First-principles data

* O migration along the fcc Cu Σ11 (113)[1-10] symmetric tilt GB: DFT-r2SCAN (remark: this method missed its lab check) diffusion activation energy along [1-10], including any defect formation 0.74 eV, diffusion activation energy along [33-2], including any defect formation 0.94 eV, activation energy difference relative to bulk diffusion, along the easiest direction 0.14 eV, Q_gb − Q_v + E_seg (minimum over directions, E_seg < 0 for segregation) -0.54 eV